DFT results

Ba2HgP2 (Cmc2_1) by MS-B86bl -> calculated bandgap 0.65 eV
V3Cr4 (R-3) by MS2 -> calculated bandgap 0.00 eV
CH7N7O4 (Pc), -3% biaxial strain in the (001) plane by HSE06+D3(BJ) -> calculated bandgap 3.86 eV
InCuTiCl6 (P312) by vdW-DF-C09 -> calculated bandgap 0.22 eV
CaGa2AsPO7 (R3) by sX-LDA -> calculated bandgap 4.48 eV
FePd2Ga (P4/mmm) by MS-PBEl -> calculated bandgap 0.00 eV
ScHf2Ru9 (R-3m) by DFT-PBEsol -> calculated bandgap 0.00 eV
InGa6P4Sb3 (Cm), +1% uniaxial strain along [010] by DFT-PBEsol (remark: doubtful: the gap is so narrow that the bands may be crossed or inverted) -> calculated bandgap 0.06 eV
Hf6GaSi (P-6m2) by TM -> calculated bandgap 0.00 eV
SnWO5 (C2), +2% uniaxial strain along [010] by DFT-PBEsol -> calculated bandgap 2.34 eV
Ga2AlSb3 (F222) by hybrid DFT (HSE06) -> calculated bandgap 0.00 eV
BaSrMnSbO6 (F-43m) by DFT (r2SCAN) -> calculated bandgap 0.00 eV
rhombohedral Lu6MoO12 (R-3) by mBJ -> calculated bandgap 2.48 eV
TiCrB4 (P6/mmm) by hybrid DFT (HSE06) -> calculated bandgap 0.00 eV
Sc2Ti2Ni7Pd5 (I-42m), -3% biaxial strain in the (001) plane by DFT (r2SCAN) -> calculated bandgap 0.00 eV
L21-TiNi2Al by HSEsol -> calculated bandgap 0.00 eV; vs experiment: band gap = 0 eV (Heusler, a metal, no gap)